Formula, Space group, Theory, Remark, Result
Cr-Co-Ga compound Cr2CoGa, "P21/m, #11", r²SCAN, -, net magnetization 0.00 μB/atom
Fe4AlGeO8(201) slab, "P213, #198", r²SCAN, may be polar, surface energy σ 1.11 J m-2
Mg3MnScN4 (magnesium manganese scandium nitride), "P2/m, #10", r²SCAN, -, computed bandgap 0.00 eV
Li2CuScN2 (lithium copper scandium nitride), "R-3m, #166", PBEsol, -, net magnetization 0.00 μB/atom
RbPt2S3 (rubidium platinum sulfide), "R-3m, #166", HSEsol, -, computed bandgap 2.21 eV
Ga3S4 (gallium sulfide), "C2/m, #12", r²SCAN+rVV10, -, E_form -0.78 eV atom⁻¹
ordered AgIn0.5Al0.5Te2, "I-4, #82", r²SCAN+rVV10, -, computed bandgap 1.09 eV
NbMn4P5 (niobium manganese phosphide), "P-6m2, #187", r²SCAN, -, E_form -0.67 eV atom⁻¹